Computed values

When AlGa2Sc2 in P4/mbm, #127 is calculated with HISS, the density of states within about 0.4 eV of the Fermi level is 0.356 states/eV per atom.

When vanadium on the Cr site (site 1 of 2) in CCr2Mo2N3 in P3m1, #156 (x_V = 25%) is calculated with PBEsol, the density of states within about 0.4 eV of the Fermi level is 0.453 states/eV per atom.

When neutral Vac_Al (next to 8 Rh) in Al4CuRh3 in Pmmm, #47 (32-atom supercell) is calculated with HSE06, the density of states within about 0.4 eV of the Fermi level is 0.301 states/eV per atom.

We ran WC on rutile O2W and found that its density of states within about 0.4 eV of the Fermi level is 0.284 states/eV per atom.

We ran r2SCAN on N_C (site 2 of 4) in C3Ta2Ti in Pmmm, #47 (x_N = 16.7%) and found that its density of states within about 0.4 eV of the Fermi level is 0.319 states/eV per atom.

When Na_Sr (8-fold site) in P4PdSr3 in Immm, #71 (substitution level 1/12) is calculated with optB88-vdW, the density of states within about 0.4 eV of the Fermi level is 0.311 states/eV per atom.

We ran HISS on a neutral Hf vacancy in Hf2Mo4CN5 in C2 (36-atom cell) and found that its density of states within about 0.4 eV of the Fermi level is 0.212 states/eV per atom.

When a neutral He interstitial in TlSe-type InGaSe2 in I4/mcm (32-atom cell) is calculated with HSE06, the density of states within about 0.4 eV of the Fermi level is 0.102 states/eV per atom.

When Ru_Co in C2CoLa in Amm2, #38 (substitution level 1/8) is calculated with HSE06, the density of states within about 0.4 eV of the Fermi level is 0.179 states/eV per atom.

We ran r2SCAN on a neutral Ge interstitial in GeSi3C3Sn in P3m1 (48-atom cell) (remark: doubtful: the cells may differ in a second way, such as a distortion that only some of them made, so their differences needn't come from the stated change) and found that its density of states within about 0.4 eV of the Fermi level is 0.103 states/eV per atom.

We ran optB86b-vdW on neutral Vac_Fe in BaFeSi3 in I4mm, #107 (25-atom supercell) and found that its density of states within about 0.4 eV of the Fermi level is 0.581 states/eV per atom.

When Al substituting for Zn in BaAuZn2Si in I4mm (1 in 10) is calculated with r2SCAN+SOC, the density of states within about 0.4 eV of the Fermi level is 0.358 states/eV per atom.